DFT results

formula; symmetry; system; theory; remark; result
Y2ScGaN4; No. 160; -; GGA-PBEsol; -; elastic Debye temperature θ_D 532.1 K
CaY2Te3; P-3m1; -; HSE06 hybrid DFT; -; formation enthalpy -1.6 eV per atom
Ta2NbVN4; No. 99; -; GGA-PBEsol; "not the ground state; doubtful"; mean atomic volume 10 Å³ per atom
Ta2Ti2Ir3Rh; Fmmm; on the lattice of Ta2Mn2Ir3Rh; HLE17; -; DOS within ~0.2 eV of E_F 1.098 states/eV per atom